Computed values

| Formula | Space group | Case | Functional | Result |
|---|---|---|---|---|
| HfGeSe | P4/nmm | wavelength: 633, thickness: 10 | DFT (r2SCAN) | C* 3; solar absorptance of a flat surface 53 %; visible light transmission (VLT) at 10 nm film thickness 33 %; width of the energy window where the principal components of Re ε differ in sign 0.43 eV; reflectance contrast between polarisations at 633 nm 5 points |
| SrGa3 | Cmcm | wavelength: 633, thickness: 10 | r2SCAN+rVV10 | C* 3; solar absorptance of a flat surface 42 %; visible light transmission (VLT) at 10 nm film thickness 19 %; width of the energy window where the principal components of Re ε differ in sign 0.58 eV; reflectance contrast between polarisations at 633 nm 2 points |
| PdPt2Ga6 | P-3m1 | wavelength: 633, thickness: 10 | DFT-PBEsol | C* 23; solar absorptance of a flat surface 24 %; visible light transmission (VLT) at 10 nm film thickness 45 %; width of the energy window where the principal components of Re ε differ in sign 0.00 eV; reflectance contrast between polarisations at 633 nm 1 points; volume-normalized absorption cross-section of a small spherical particle in water, averaged over λ = 400–700 nm 24.7 μm² per μm³ |
| Li9Pb7 | P4/mmm | wavelength: 633, thickness: 10 | DFT (r2SCAN) | C* 5; solar absorptance of a flat surface 14 %; T_vis (10 nm film) 34 %; width of the energy window where the principal components of Re ε differ in sign 0.00 eV |
| Sr2PdSiC6 | P-6m2 | wavelength: 800, thickness: 10 | DFT-PBEsol | C* 24; solar absorptance of a flat surface 43 %; visible light transmission (VLT) at 10 nm film thickness 64 %; width of the energy window where the principal components of Re ε differ in sign 0.51 eV; reflectance contrast between polarisations at 800 nm 47 points |
| Ca2Cd3 | P4/mbm | wavelength: 633, thickness: 10 | DFT-PBE | C* 6; solar absorptance of a flat surface 28 %; visible light transmission (VLT) at 10 nm film thickness 44 %; width of the energy window where the principal components of Re ε differ in sign 0.00 eV; reflectance contrast between polarisations at 633 nm 22 points |
| SrGa2Al2 | I4/mmm | wavelength: 633, thickness: 10 | r2SCAN+rVV10 | C* 5; solar absorptance of a flat surface 42 %; visible light transmission (VLT) at 10 nm film thickness 13 %; width of the energy window where the principal components of Re ε differ in sign 0.09 eV; reflectance contrast between polarisations at 633 nm 8 points |
| CdSn5P4 | I4/m | wavelength: 532, thickness: 10 | DFT-PBEsol | C* 1; solar absorptance of a flat surface 26 %; visible light transmission (VLT) at 10 nm film thickness 10 %; width of the energy window where the principal components of Re ε differ in sign 0.00 eV; reflectance contrast between polarisations at 532 nm 1 points |
| ReAg3P2 | P-6m2 | wavelength: 633, thickness: 10 | DFT-PBEsol | C* 9; solar absorptance of a flat surface 49 %; T_vis (10 nm film) 27 %; width of the energy window where the principal components of Re ε differ in sign 0.00 eV |
| MgPd2Sn2 | P-4m2 | wavelength: 633, thickness: 10 | DFT-PBEsol | C* 22; solar absorptance of a flat surface 21 %; visible light transmission (VLT) at 10 nm film thickness 48 %; width of the energy window where the principal components of Re ε differ in sign 0.00 eV; reflectance contrast between polarisations at 633 nm 5 points |
| LiNbSi2 | I4/mmm | wavelength: 633, thickness: 10 | DFT (r2SCAN) | C* 4; solar absorptance of a flat surface 49 %; visible light transmission (VLT) at 10 nm film thickness 22 %; width of the energy window where the principal components of Re ε differ in sign 0.00 eV; reflectance contrast between polarisations at 633 nm 13 points |
| Ac2CdH2 | I4/mmm | wavelength: 633, thickness: 10 | DFT (r2SCAN) | C* 3; solar absorptance of a flat surface 50 %; T_vis (10 nm film) 27 %; width of the energy window where the principal components of Re ε differ in sign 0.00 eV |
| Ca2HgAl2 | I4/mmm | wavelength: 532, thickness: 10 | DFT-PBEsol | C* 10; solar absorptance of a flat surface 21 %; visible light transmission (VLT) at 10 nm film thickness 54 %; width of the energy window where the principal components of Re ε differ in sign 0.00 eV; reflectance contrast between polarisations at 532 nm 50 points |
| TiBCl | P-3m1 | wavelength: 633, thickness: 10 | DFT-PBEsol | C* 6; solar absorptance of a flat surface 56 %; visible light transmission (VLT) at 10 nm film thickness 46 %; width of the energy window where the principal components of Re ε differ in sign 0.24 eV; reflectance contrast between polarisations at 633 nm 10 points |
| Hf2SbN2 | P-3m1 | wavelength: 633, thickness: 10 | DFT (r2SCAN) | C* 7; solar absorptance of a flat surface 57 %; T_vis (10 nm film) 52 %; width of the energy window where the principal components of Re ε differ in sign 0.56 eV |
| Sr2Mg3Ag | R-3m | wavelength: 300, thickness: 10 | DFT-PBE | C* 16; solar absorptance of a flat surface 23 %; T_vis (10 nm film) 52 %; width of the energy window where the principal components of Re ε differ in sign 0.00 eV |
| MgZnP2 | P4/mmm | wavelength: 532, thickness: 10 | DFT-PBEsol | C* 16; solar absorptance of a flat surface 30 %; T_vis (10 nm film) 46 %; width of the energy window where the principal components of Re ε differ in sign 0.00 eV |
| ScTiRh5P2 | P4/mmm | wavelength: 350, thickness: 10 | DFT (r2SCAN) | C* 1; solar absorptance of a flat surface 40 %; visible light transmission (VLT) at 10 nm film thickness 13 %; width of the energy window where the principal components of Re ε differ in sign 0.00 eV; reflectance contrast between polarisations at 350 nm 6 points |
| MgPdAs | F-43m | wavelength: 633, thickness: 10 | DFT-PBEsol | C* 22; solar absorptance of a flat surface 44 %; visible light transmission (VLT) at 10 nm film thickness 63 %; width of the energy window where the principal components of Re ε differ in sign 0.00 eV; reflectance contrast between polarisations at 633 nm 0 points |
| Y2PtZn | Fm-3m | wavelength: 633, thickness: 10 | DFT-PBEsol | C* 17; solar absorptance of a flat surface 41 %; T_vis (10 nm film) 53 %; width of the energy window where the principal components of Re ε differ in sign 0.00 eV |
| KTaS2 | R-3m | wavelength: 633, thickness: 10 | DFT (r2SCAN) | C* 25; solar absorptance of a flat surface 53 %; visible light transmission (VLT) at 10 nm film thickness 83 %; width of the energy window where the principal components of Re ε differ in sign 1.43 eV; reflectance contrast between polarisations at 633 nm 38 points |
| SrPb | Pm-3m | wavelength: 633, thickness: 10 | DFT (r2SCAN) | C* 28; solar absorptance of a flat surface 27 %; T_vis (10 nm film) 57 %; width of the energy window where the principal components of Re ε differ in sign 0.00 eV |
| CsHfS2 | R-3m | wavelength: 633, thickness: 10 | DFT-PBE | C* 34; solar absorptance of a flat surface 64 %; visible light transmission (VLT) at 10 nm film thickness 86 %; width of the energy window where the principal components of Re ε differ in sign 0.92 eV; reflectance contrast between polarisations at 633 nm 16 points |
| ThAlSiC2 | P3m1 | wavelength: 633, thickness: 10 | DFT (r2SCAN) | C* 7; solar absorptance of a flat surface 45 %; visible light transmission (VLT) at 10 nm film thickness 23 %; width of the energy window where the principal components of Re ε differ in sign 0.00 eV; reflectance contrast between polarisations at 633 nm 4 points |
| BaZnGe3 | I-4m2 | wavelength: 800, thickness: 10 | DFT-PBEsol | C* 1; solar absorptance of a flat surface 37 %; visible light transmission (VLT) at 10 nm film thickness 16 %; width of the energy window where the principal components of Re ε differ in sign 0.00 eV; reflectance contrast between polarisations at 800 nm 10 points |
| ScBC | P-6m2 | wavelength: 633, thickness: 10 | DFT-PBEsol | C* 2; solar absorptance of a flat surface 42 %; visible light transmission (VLT) at 10 nm film thickness 25 %; width of the energy window where the principal components of Re ε differ in sign 0.00 eV; reflectance contrast between polarisations at 633 nm 3 points |
| SrCa2Hg2 | I4/mmm | wavelength: 532, thickness: 10 | DFT-PBEsol | C* 1; solar absorptance of a flat surface 30 %; visible light transmission (VLT) at 10 nm film thickness 44 %; width of the energy window where the principal components of Re ε differ in sign 0.00 eV; reflectance contrast between polarisations at 532 nm 1 points |
| Sr2Au9 | Pmmm | wavelength: 633, thickness: 10 | DFT-PBEsol | C* 9; solar absorptance of a flat surface 34 %; visible light transmission (VLT) at 10 nm film thickness 40 %; width of the energy window where the principal components of Re ε differ in sign 0.00 eV; reflectance contrast between polarisations at 633 nm 28 points |
| Ta2BS2 | P-3m1 | wavelength: 633, thickness: 10 | DFT (r2SCAN) | C* 9; solar absorptance of a flat surface 56 %; T_vis (10 nm film) 60 %; width of the energy window where the principal components of Re ε differ in sign 1.30 eV |
| SrTl4 | I4/m | wavelength: 800, thickness: 10 | DFT-PBEsol | C* 5; solar absorptance of a flat surface 25 %; visible light transmission (VLT) at 10 nm film thickness 16 %; width of the energy window where the principal components of Re ε differ in sign 0.00 eV; reflectance contrast between polarisations at 800 nm 1 points |
| Li2PtP | P63/mmc | wavelength: 633, thickness: 10 | DFT (r2SCAN) | C* 7; solar absorptance of a flat surface 45 %; visible light transmission (VLT) at 10 nm film thickness 59 %; width of the energy window where the principal components of Re ε differ in sign 0.80 eV; reflectance contrast between polarisations at 633 nm 48 points |
| LiScCu2 | Fm-3m | wavelength: 633, thickness: 10 | DFT-PBE | C* 1; solar absorptance of a flat surface 33 %; visible light transmission (VLT) at 10 nm film thickness 43 %; width of the energy window where the principal components of Re ε differ in sign 0.00 eV; reflectance contrast between polarisations at 633 nm 0 points; volume-normalized absorption cross-section of a small spherical particle in water, averaged over λ = 400–700 nm 30.2 μm² per μm³ |